Simulation summary

When rhombohedral Mn6MgSe5Te2 (space group R3m) is calculated with DFT-PBEsol (remark: not the ground state), the volume per atom is 26.4 Å^3/atom. When trigonal PtSnZr2Se8 (space group P3m1) (under biaxial strain of +3% in the (0001) plane) is calculated with HSE06+D3(BJ), the volume per atom is 23.7 Å^3/atom. When L12 Ru3Nb (-1% strain applied along the [001] axis) is calculated with SCAN+rVV10, the volume per atom is 14.3 Å^3/atom. We ran DFT-PBEsol on Nb4Mn (space group I4/m) (+3% biaxial strain in the (001) plane) and found that its volume per atom is 16.6 Å^3/atom.